{"compound": "α-cristobalite SiO2(101) with 4.9 single silanols per nm²", "system": "band of the bend of OH bonded to Ru (mixed with the torsion of OH bonded to Si; one mode per cell) at the reacting site after the step O-Ru(C5H5)(CO)2* + H2O → O-Ru(OH)(CO)2* + CpH (earlier: RuCpEt(CO)2 binds at O-H and loses Et as C2H6), 1.6 nm² cell", "method": "DFT-PBEsol", "remark": "not checked against measurements; the product may have lower forms", "surface-normal component of the infrared intensity per cell [km/mol]": 32}
{"compound": "amorphous InGaZnO₄ with no adsorbates", "system": "band of the antisymmetric Zn-O stretch of O bonded to Al and two Zn (one mode per cell) at the reacting site after the step AlMe2* → AlMe* + Me* (earlier: AlMe3 monomer dissociates at its bond to Me), in-plane cell area of 1.2 nm²", "method": "rev-vdW-DF2", "remark": "not checked against measurements; one small patch, and a learned potential made the glass; the product may have lower forms", "surface-normal component of the infrared intensity per cell [km/mol]": 1.0}
{"compound": "Si(100)-(2×1), with one H on each dimer atom", "system": "band of the skeletal bend at C bonded to three C and N (mixed with the motion of the slab's own bonds; the lower in wavenumber of 2 such; 3 modes per cell) at the reacting site after the step Si-H* + Mo(NtBu)2(NMe2)2 → Si-Mo(NtBu)2(NMe2)* + HNMe2, 1.2 nm² cell", "method": "DFT-PBEsol", "remark": "not checked against measurements; the product may have lower forms", "surface-normal component of the infrared intensity per cell [km/mol]": 0.3}
{"compound": "bare Mo(110)", "system": "band of the Al-C stretch of CH3 bonded to Al and Mo (mixed with the Mo-C stretch of CH3 bonded to Al and Mo; one mode per cell) at the reacting site after the step AlMe3 → AlMe2* + Me*, 1.1 nm² cell", "method": "DFT-PBEsol", "remark": "not checked against measurements; the product may have lower forms", "surface-normal component of the infrared intensity per cell [km/mol]": 3.4}
{"compound": "β-Si₃N₄(0001) (NH₂: 6.0 nm⁻², NH: 6.0 nm⁻²)", "system": "band of the scissor of NH2 bonded to Si (4 modes per cell) at the reacting site before the step N-H* + HfCl4 → N-HfCl3* + HCl, in-plane cell area of 1.5 nm²", "method": "DFT-PBEsol", "remark": "not checked against measurements; rough, from few k-points", "infrared intensity per cell, sum of the two in-plane polarizations [km/mol]": 31}
{"compound": "(NH₂ + H)/AlN(101̄0) at full coverage (one NH₂ atop each surface Al, one H atop each surface N)", "system": "band of the antisymmetric N-H stretch of NH2 bonded to Hf (2 modes per cell) at the reacting site after the step N-H* + N-Hf(NH2)3* → (N)2Hf(NH2)2* + NH3 (earlier: HfCl4 binds at N-H and loses Cl as HCl, then NH3 replaces the grafted group's Cl with NH2, releasing HCl (three times)), in-plane cell area of 0.9 nm²", "method": "rev-vdW-DF2", "remark": "not checked against measurements; the product may have lower forms", "surface-normal component of the infrared intensity per cell [km/mol]": 4.9}
{"compound": "Ru(0001) with 0.25 ML of O in hcp hollows, (2×2)", "system": "band of the rock of CH3 bonded to three Ru (the higher in wavenumber of 2 such; one mode per cell) at the reacting site after the step AlMe3 → AlMe2* + Me*, in-plane cell area of 1.0 nm²", "method": "r²SCAN+rVV10", "remark": "not checked against measurements; the product may have lower forms", "surface-normal component of the infrared intensity per cell [km/mol]": 0.0}
{"compound": "bare Rh(111)", "system": "band of the antisymmetric deformation of CH3 bonded to C (mixed with the scissor of CH2 bonded to C and Rh; the lower in wavenumber of 2 such; one mode per cell) at the reacting site after the step ZnEt2 → ZnEt* + Et*, 1.0 nm² cell", "method": "rev-vdW-DF2", "remark": "not checked against measurements; the product may have lower forms", "surface-normal component of the infrared intensity per cell [km/mol]": 0.1}